DFT results

| crystal | space group | case | theory | remark | result |
|---|---|---|---|---|---|
| Hf3Co4Al | No. 166 | in the Hf3Ru4Al lattice | LDA | - | density of states within about 0.2 eV of the Fermi energy 0.877 states/eV per atom; spin polarisation in the vicinity of the Fermi level -13.72 %; largest atomic spin magnetic moment 0.621 μB |
| CoNiSi | No. 194 | - | SCAN | doubtful: the average over energy may be far from the value at the Fermi level itself, and can even change the other way | density of states within about 0.2 eV of the Fermi energy 0.709 states/eV per atom |
| Mn3Sb | Cmcm | on the lattice of Mn3As | GGA-PBEsol | - | density of states within about 0.2 eV of the Fermi energy 0.880 states/eV per atom; spin polarisation in the vicinity of the Fermi level 7.67 %; largest atomic spin magnetic moment 2.491 μB |
| HfRhIn5 | No. 123 | - | GGA-PBEsol | - | density of states within about 0.2 eV of the Fermi energy 0.415 states/eV per atom; Voigt–Reuss–Hill shear modulus 35.52 GPa; Young's modulus (Voigt–Reuss–Hill average) 94.75 GPa; C11 150.5 GPa; C12 51.95 GPa; C13 75.88 GPa |